DFT results

La₂Cu₃Ga₆(101̄0) surface (space group No. 189), t_film = 19.7 Å | HSE06 (remark: doubtful: it includes the strain energy of another functional's geometry) | surface energy σ 1.2 J/m^2